Computed values

cyclo[CH2CH2CHCHCH] adsorbed on W(110) by rev-vdW-DF2 -> smallest bond length between C of the adsorbate and W of the surface 2.22 Å, smallest bond length between H of the adsorbate and W of the surface 1.98 Å, r_max(C–C), adsorbate-internal bonds 1.54 Å, length of the C–H bond in the adsorbed state 1.18 Å